Calculated properties

At the PBEsol level, NaTl-type LiAl (under biaxial strain of +1.5% in the (110) plane) shows a λe-ph of 0.291 and an electron mean free path λ (300 K) of 11.59 nm.
According to PBEsol, ScAsO4 (space group Cmmm) has a bulk modulus K of 196 GPa.
At the PBEsol level, YFe2GeSi (space group I4mm) shows a bulk modulus K of 147 GPa.
According to r²SCAN, Zr₆WPt (space group I4/mmm, #139) (-0.8% strain applied along the [110] axis) has a mean density of states in a window of roughly ±0.2 eV centred on EF of 1.033 states/eV per atom, an energy relative to the unstrained structure of 0.595 meV per atom and a longitudinal stress in uniaxial tension (+) or compression (−) of -1.150 GPa.
At the rVV10 level, NbF₄ (space group I4/mmm, #139) (ε = +2% along [100], all other strain components zero) shows a mean density of states in a window of roughly ±0.2 eV centred on EF of 0.616 states/eV per atom, an energy relative to the unstrained structure of 4.146 meV per atom and a longitudinal stress in uniaxial tension (+) or compression (−) of 4.954 GPa.
According to mBEEF, SrPdF₆ (space group Fm-3m, #225) (under biaxial strain of +1% in the (001) plane) has an energy relative to the unstrained structure of 1.266 meV per atom and an average in-plane stress (tensile positive) of 1.300 GPa.
At the r²SCAN+D3(BJ) level, MgGa₂Se₄ (space group P-42m, #111) shows a volume of 24.9 Å3/atom.
At the PBEsol level, TiMoHfC₃ (space group P3m1, #156) shows a bulk modulus K of 183 GPa.
According to MACE-MPA-0 (machine-learned potential), MgHgTe₂ (space group C2/m, #12) has a wavenumber of the lowest-lying optical phonon at the Brillouin zone centre (negative if imaginary) of 15.75 1/cm.
According to MS0, Na₂ScSbSe₄ (space group P2/m, #10) (remark: doubtful) has an electron effective mass of 0.24 m₀.
According to r²SCAN, hcp Ag (space group P6₃/mmc, #194) has a mean density of states in a window of roughly ±0.2 eV centred on EF of 0.277 states/eV per atom and an avg. Fermi velocity vF of 13.76 10⁵ m/s.
According to PBEsol, YNiGa (space group P-6m2, #187) (remark: without LO-TO splitting) has an ω_max(Γ) of 231 1/cm.
According to LDA, BaBe₂N₂ (space group I4/mcm, #140) has a volume of 12.9 Å3/atom.
According to HSE06, LaCoP (space group I41md) has a wavenumber of the lowest-lying optical phonon at the Brillouin zone centre (negative if imaginary) of 80.07 1/cm.
According to PBEsol, Na2Ca2AsP (space group P-4m2) has a volume of 26.1 Å3/atom.
According to r²SCAN, Z phase (TaCrN) (remark: without LO-TO splitting) has an ω_max(Γ) of 588 1/cm.
At the r²SCAN level, Cd₃ZnSe₄ (space group P-43m, #215) shows a calculated Eg^dir of 1.182 eV.
At the PBEsol level, CsCoS₂ (space group Immm, #71) (-1.2% strain applied along the [001] axis) shows a wavenumber of the lowest-lying optical phonon at the Brillouin zone centre (negative if imaginary) of 30.54 1/cm.
According to HSE06, Ge2SSe2Te (space group P3m1) has a mean density of states in a window of roughly ±0.2 eV centred on EF of 0.359 states/eV per atom.
At the r²SCAN level, AuCu₂Zn (space group I-4m2, #119) shows a heat of formation of -0.12 eV/atom.
At the r²SCAN level, Na₆Al₂As₃P (space group Cm, #8) shows a static εr of 15.4.
At the r²SCAN level, Co5Al2 (space group R-3m) shows a magnetic moment per atom of 1.15 μB/atom.
According to optB88-vdW, PtGeTe (space group P2₁3, #198) (remark: doubtful: the gap is so narrow that the bands may be crossed or inverted) has a calculated E_gap of 0.10 eV.
According to r²SCAN, L21 TiCu₂Al (-3% strain applied along the [110] axis) (remark: without LO-TO splitting) has an ω_max(Γ) of 324 1/cm.
According to r²SCAN, Y₂AlN₃ (space group Immm, #71) (remark: without LO-TO splitting) has an ω_max(Γ) of 596 1/cm.
At the r²SCAN level, Mn₃Si (space group Fm-3m, #225) (ε = -3.6% along [001], all other strain components zero) shows a mean density of states in a window of roughly ±0.2 eV centred on EF of 0.454 states/eV per atom, an avg. Fermi velocity vF of 2.861 10⁵ m/s, a spin polarization P close to the Fermi level of -83.45 % and a largest local spin magnetic moment μ_spin of 1.626 μB. Experiment gives unstrained Mn3Si (D0_3, Fm-3m) an ordered moment of 0.19 μB (for Mn, 4.2 K, B/D sites).
According to HSE06, BeZnCdTe3 (space group Cc) has a directionally averaged hole effective mass (harmonic mean) of 0.331 m₀ and a mixing enthalpy with respect to Cc BeCd₂Te₃ and Cc BeZn₂Te₃ of 3.248 meV per atom.
At the PBEsol level, Sn₂AsTe (space group R-3m, #166) (remark: doubtful) shows an avg. Fermi velocity vF of 7.049 10⁵ m/s.
According to OFR2, KGeO6I (space group P312) (+2.4% uniaxial strain along [1-100]) has an energy relative to the unstrained structure of 3.377 meV per atom and a longitudinal stress in uniaxial tension (+) or compression (−) of 3.397 GPa.
At the HSE06 level, CuCd2GaSe4 (space group I-4) (-3.6% biaxial strain in the (110) plane, other dimensions held) (remark: without LO-TO splitting) shows an ω_max(Γ) of 271 1/cm.
At the rVV10 level, Pb3Sn3SeS5 (space group Cm) shows a highest zone-center phonon frequency of the computed cell of 222.5 1/cm and a mixing enthalpy with respect to R3m PbSnSe₂ and R3m PbSnS₂ of 0.913 meV per atom.
According to optB88-vdW, Ga₇As₂Sb₅ (space group R3m, #160) (remark: doubtful: it includes the strain energy of another functional's geometry) has a heat of formation of -0.17 eV/atom.